Calculated properties

## GaHg (P213), +1% uniaxial strain along [001]
PBE results
volume: 23 Å³/atom

## CuCrS2 (R3m), +2% biaxial strain in the (0001) plane
r2SCAN results
remark: without LO-TO splitting
top optical phonon: 399 cm-1